Simulation summary

formula & symmetry & system & functional & remark & result \\
\hline
B11 ZrAg & P4/nmm & (100) surface, 5.2 Å film & LDA & - & density of states within about 0.2 eV of the Fermi level 0.929 states/eV per atom \\
WMoRu6 & P-6m2 & silver on the ruthenium site (site 1 of 2), 8.33% Ag & r²SCAN & - & density of states within about 0.4 eV of the Fermi level 0.791 states/eV per atom \\
SnGeSi4 & P-1 & neutral germanium-site vacancy, 36-atom cell, from the pure elements & r²SCAN & doubtful: it includes the strain energy of another functional's geometry & formation energy 3.12 eV \\
MgCdCl4 & C2/m & sheet, 1 layer & r²SCAN & - & calculated band gap 4.92 eV \\